DFT results

amorphous SiO2 (4.1 OH per nm²) after chemisorption of CoCp2 as O-Co(C5H5)* at O-H* sites with release of CpH, H2 adsorbed, lateral cell area 1.45 nm², under 10 Pa of gas by transition-state theory on rev-vdW-DF2//r2SCAN+rVV10 (remark: not checked against measurements; one patch of a glass that a learned potential made; the precursor's own reaction is doubtful; the slab has a lower form) -> log10 of the equilibrium fractional coverage by the intact molecule at 250 °C, ignoring reactions -3.1
amorphous TiO2 with an OH density of 4.1 per nm², holding the product of O-H* + MoO2Br2 → O-MoO2Br* + HBr, H2 adsorbed, 1.46 nm² of surface per supercell by r2SCAN+rVV10 (remark: not checked against measurements; one patch of a glass that a learned potential made; the precursor's own reaction is doubtful) -> energy of molecular adsorption, with negative values meaning bound -0.09 eV
OH-terminated amorphous HfO2 (6.7 OH nm⁻²), reaction HfCl4 → HfCl3* + Cl* at a full inhibitor layer of butyl(dimethylamino)dimethylsilane (bound by SiMe2(nBu)(NMe2) + H* → SiC6H15* + C2H7N; 2.5 per nm²), lateral cell area 1.19 nm², under 10 Pa of gas by transition-state theory on ωB97M-V//r2SCAN+rVV10 (remark: not checked against measurements; from a constrained structure, not a true saddle; in the adsorbed product the ligand only bridges to the surface; one patch of a glass that a learned potential made; other bonds change too; the top may be a constrained point on the way into the layer; the top of the way in, as none of the reaction's own was located; with estimated vibrations) -> base-10 logarithm of the per-site net rate in s⁻¹ at 150 °C, assuming no competing reactions -10.0, base-10 logarithm of the per-site net rate in s⁻¹ at 250 °C, assuming no competing reactions -8.4, base-10 logarithm of the per-site net rate in s⁻¹ at 350 °C, assuming no competing reactions -7.3
TiN (100), bare, reaction [C6H6N]* + Ru(acac)2(CO)2 → [C6H6N]Ru(acac)2(CO)* + CO (Ru(acac)2(CO)2 = bis(acetylacetonato)dicarbonylruthenium) at a full inhibitor layer of aniline (bound by aniline → C6H6N* + ½ H2; 4.5 per nm²), less one molecule per cell,, lateral cell area 1.78 nm², under 10 Pa of gas by transition-state theory on r2SCAN+rVV10 (remark: not checked against measurements; with estimated vibrations) -> Arrhenius activation energy for reaction from the adsorbed state (250 °C) 2.58 eV, log10(A / s⁻¹) for the reaction from the adsorbed state at 250 °C 9.7, log10 of the first-order rate constant for reaction of the adsorbed species, in s⁻¹, at 250 °C -15.2, log kb (base 10, backward reaction, s⁻¹) at 250 °C 6.3, log10 γ (γ = reaction probability per collision) at 250 °C -26.7
bare Cu(111) surface, reaction TiI4 → TiI3* + I*, 0.88 nm² of surface per supercell by optB88-vdW//r2SCAN+rVV10 (remark: not checked against measurements) -> reaction energy from the separated reactants to the adsorbed products -2.29 eV
non-crystalline Si3N4 with 4.3 surface NH2 and 4.3 surface NH per square nanometer, reaction N-H* + Ru(EtCp)(NC4H4) → N-Ru(EtCp)* + pyrrole (Ru(EtCp)(NC4H4) = (ethylcyclopentadienyl)(pyrrolyl)ruthenium), 1.16 nm² of surface per supercell by optB88-vdW//r2SCAN+rVV10 (remark: not checked against measurements; its edge-sharing tetrahedra may be unusually reactive; one patch of a glass that a learned potential made; the slab has a lower form) -> reaction energy from the separated reactants to the separated products, with the surface annealed 0.47 eV
bare Co(0001), reaction [C4H7O]* + Ru(tmm)(CO)3 → [C4H7O]Ru(tmm)(CO)2* + CO (Ru(tmm)(CO)3 = tricarbonyl(trimethylenemethane)ruthenium) at a full inhibitor layer of butanal (bound by butanal → C4H7O* + ½ H2; 6.1 per nm²), 1.47 nm² cell, gas at 10 Pa by transition-state theory on r2SCAN+rVV10 (remark: not checked against measurements; from a constrained structure, not a true saddle; the final products' energy is unknown; with estimated vibrations) -> base-10 logarithm of the per-site net rate in s⁻¹ at 150 °C, assuming no competing reactions -75.1, base-10 logarithm of the per-site net rate in s⁻¹ at 250 °C, assuming no competing reactions -61.0, base-10 logarithm of the per-site net rate in s⁻¹ at 350 °C, assuming no competing reactions -51.4
OH-terminated amorphous Al2O3 (7.2 OH nm⁻²), trimethylindium adsorbed on a full inhibitor layer of aniline (bound by aniline + OH* → C6H6N* + H2O; 4.5 per nm²), less one molecule per cell,, lateral cell area 1.11 nm², under 10 Pa of gas by transition-state theory on optB88-vdW//r2SCAN+rVV10 (remark: not checked against measurements; one patch of a glass that a learned potential made; the slab has a lower form; with estimated vibrations) -> log10 of the equilibrium fractional coverage by the intact molecule at 250 °C, ignoring reactions -4.9
bare Ru(0001) surface, reaction Hf(NMe2)4 → Hf(NMe2)3* + NMe2* (Hf(NMe2)4 = tetrakis(dimethylamido)hafnium) at a full inhibitor layer of phenol (bound by phenol → C6H5O* + ½ H2; 2.5 per nm²), 1.57 nm² of surface per supercell by rev-vdW-DF2//r2SCAN+rVV10 (remark: not checked against measurements; the inhibitors move aside, over an unknown barrier) -> reaction energy from the separated reactants to the adsorbed products -0.60 eV
H-terminated Si0.5Ge0.5(100)(2×1) (one H per dimer atom) vs. amorphous SiO2 with 4.1 OH/nm², initial uptake of tetrakis(ethylmethylamido)hafnium with no inhibitor, partial pressure of the precursor: 10 Pa by transition-state theory on HSE06-D3(BJ)//r2SCAN+rVV10 (no better than guessing on published processes) (remark: r2SCAN+rVV10 missed its lab check on sticking probabilities; first steps on ideal surfaces, not a film's selectivity; one patch of a glass that a learned potential made; the slab has a lower form; this approach missed its lab check on selectivity; uptake on SiO2 may be too high) -> log10 of the uptake rate on H-terminated SiGe over that on SiO2 at 150 °C -0.1, log10 of the uptake rate on H-terminated SiGe over that on SiO2 at 250 °C -0.8, log10 of the uptake rate on H-terminated SiGe over that on SiO2 at 350 °C -1.7
bare Rh(111) surface, reaction Ru(EtCp)2 → C14H17Ru* + H* (by C-H scission; Ru(EtCp)2 = bis(ethylcyclopentadienyl)ruthenium), lateral cell area 0.99 nm², under 10 Pa of gas by transition-state theory on optB88-vdW//r2SCAN+rVV10 (remark: r2SCAN+rVV10 missed its lab check on sticking probabilities; a higher saddle may lie on the way; crowded by its periodic images; its electronic state is in doubt; r2SCAN+rVV10's magnetism here may be an artefact; with estimated vibrations) -> log kb (base 10, backward reaction, s⁻¹) at 250 °C 3.1, log10 γ (γ = reaction probability per collision) at 250 °C 0.0
bare C54-TiSi2(001) slab, H2 adsorbed on a full inhibitor layer of butylphosphonic acid (bound by BuPO3H2 → PC4H10O3* + H*; 3.8 per nm²), lateral cell area 1.57 nm², under 10 Pa of gas by transition-state theory on rev-vdW-DF2//r2SCAN+rVV10 (remark: r2SCAN+rVV10 missed its lab check on layers' densities and losses; may be too slow, as its settled product isn't used; the slab has a lower form) -> log10 of the equilibrium fractional coverage by the intact molecule at 250 °C, ignoring reactions -9.1
amorphous WO3 with 4.1 OH per nm² (a model of tungsten's native oxide), carrying the product of O-H* + Mo(NtBu)2(NMe2)2 → O-Mo(NtBu)2(NMe2)* + HNMe2, reaction Mo(NtBu)2(NMe2)* + H2 → MoH(NtBu)2* + HNMe2, lateral cell area 1.46 nm², under 10 Pa of gas by transition-state theory on HSE06-D3(BJ)//r2SCAN+rVV10 (remark: not checked against measurements; one patch of a glass that a learned potential made; the precursor's own reaction is doubtful) -> Arrhenius activation energy for reaction from the adsorbed state (250 °C) 1.22 eV, log10 of the first-order rate constant for reaction of the adsorbed species, in s⁻¹, at 250 °C -0.8, log kb (base 10, backward reaction, s⁻¹) at 250 °C 0.5, Ea for desorption of the gaseous product (Arrhenius, 250 °C) 0.74 eV, decadic logarithm of the rate constant for release of the gaseous product from the surface in s⁻¹ at 250 °C 10.4, log10 γ (γ = reaction probability per collision) at 250 °C -14.2
amorphous MoO3 with an OH density of 4.1 nm⁻², as a model of native Mo oxide, reaction O-H* + MoO2Cl2 → O-MoO2Cl* + HCl at a full inhibitor layer of pyridine (bound by pyridine → C5H4N* + H*; 2.0 per nm²), 1.46 nm² of surface per supercell by HSE06-D3(BJ)//r2SCAN+rVV10 (remark: not checked against measurements; one patch of a glass that a learned potential made) -> reaction energy from the separated reactants to the adsorbed products -0.75 eV
hydroxylated (0001) surface of wurtzite ZnO with 5.6 bridging OH groups per nm², reaction RuCp2 → Ru(C5H5)* + C5H5* (RuCp2 = bis(cyclopentadienyl)ruthenium), lateral cell area 1.08 nm², under 10 Pa of gas by transition-state theory on HSE06-D3(BJ)//r2SCAN+rVV10 (remark: r2SCAN+rVV10 missed its lab check on sticking probabilities; crowded by its periodic images; from a constrained structure, not a true saddle; the polar slab has an unscreened field; the product can fall back, so it assumes a further step that takes 1 s; with estimated vibrations) -> base-10 logarithm of the per-site net rate in s⁻¹ at 150 °C, assuming no competing reactions -19.5, base-10 logarithm of the per-site net rate in s⁻¹ at 250 °C, assuming no competing reactions -18.4, base-10 logarithm of the per-site net rate in s⁻¹ at 350 °C, assuming no competing reactions -17.6, base-10 logarithm of the per-site net rate in s⁻¹ at 450 °C, assuming no competing reactions -17.1
Si0.5Ge0.5(100)-(2×1):H (1 H per dimer atom), reaction GeCl4 → GeCl3* + Cl*, lateral cell area 1.22 nm², under 10 Pa of gas by transition-state theory on HSE06-D3(BJ)//r2SCAN+rVV10 (remark: r2SCAN+rVV10 missed its lab check on sticking probabilities; one random arrangement of the alloy; other bonds change too; with estimated vibrations) -> log10 of the first-order rate constant for reaction of the adsorbed species, in s⁻¹, at 250 °C -3.0
Si(110):H with one Si–H bond per top-layer atom, reaction Si-H* + MoCl5 → Si-Cl* + MoHCl4, 1.25 nm² of surface per supercell by optB88-vdW//r2SCAN+rVV10 (remark: r2SCAN+rVV10 missed its lab check on barriers) -> activation barrier from the adsorbed state 0.91 eV, apparent barrier (transition state vs. separated reactants) 0.27 eV
bare Mo(110), inhibitor layer of (dimethylamino)dimethyl(3,3,3-trifluoropropyl)silane (bound by SiMe2(C2H4CF3)(NMe2) → SiC7H15NF3* + ½ H2), 1.54 nm² cell by r2SCAN+rVV10 (remark: this method missed its lab check on layers' densities and losses) -> incremental reaction energy per molecule from 0 to 0.7 molecules per nm² -1.74 eV
bare W(110), dimethylbis(methylcyclopentadienyl)hafnium adsorbed on a full inhibitor layer of acetic acid (bound by AcOH → C2H3O2* + ½ H2; 7.4 per nm²), less one molecule per cell,, 1.48 nm² cell by optB88-vdW//r2SCAN+rVV10 (remark: not checked against measurements; its electronic state is in doubt) -> energy of molecular adsorption, with negative values meaning bound -0.61 eV
H-terminated 4H-SiC(0001) (one H per surface Si atom), reaction RuO4 → RuO3(H)* + O(H)* (in which its Ru-O bond parts, with what it took from the surface in brackets), lateral cell area 0.98 nm², under 10 Pa of gas by transition-state theory on r2SCAN+rVV10 (remark: this method missed its lab check on sticking probabilities; a structure isn't fully relaxed; on the hexagonally stacked one of this polytype's two terraces) -> base-10 logarithm of the per-site net rate in s⁻¹ at 150 °C, assuming no competing reactions -8.8, base-10 logarithm of the per-site net rate in s⁻¹ at 250 °C, assuming no competing reactions -4.8, base-10 logarithm of the per-site net rate in s⁻¹ at 350 °C, assuming no competing reactions -2.1, base-10 logarithm of the per-site net rate in s⁻¹ at 450 °C, assuming no competing reactions -0.6
hydroxylated monoclinic ZrO2(-111), with 4.5 bridging OH per nm², carrying the product of O-H* + MoO2(acac)2 → O-MoO2(acac)* + Hacac, reaction MoO2(acac)* + H2 → (MoO2(acac)·H2)* (with its H-H bond parted), lateral cell area 1.33 nm², under 10 Pa of gas by transition-state theory on ωB97M-V//r2SCAN+rVV10 (remark: not checked against measurements; a lower path may exist; with estimated vibrations) -> log10 of the first-order rate constant for reaction of the adsorbed species, in s⁻¹, at 250 °C -3.9
non-crystalline RuO2 skin on Ru(0001) carrying 3.8 OH groups per nm² (native oxide of ruthenium, modelled), reaction O-H* + Ta(NMe2)5 → O-Ta(NMe2)4* + HNMe2 (Ta(NMe2)5 = pentakis(dimethylamido)tantalum), lateral cell area 1.57 nm², under 10 Pa of gas by transition-state theory on optB88-vdW//r2SCAN+rVV10 (remark: r2SCAN+rVV10 missed its lab check on sticking probabilities; a structure isn't fully relaxed; its electronic state is in doubt; one patch of a glass that a learned potential made) -> log kb (base 10, backward reaction, s⁻¹) at 250 °C 9.9, log10 γ (γ = reaction probability per collision) at 250 °C 0.0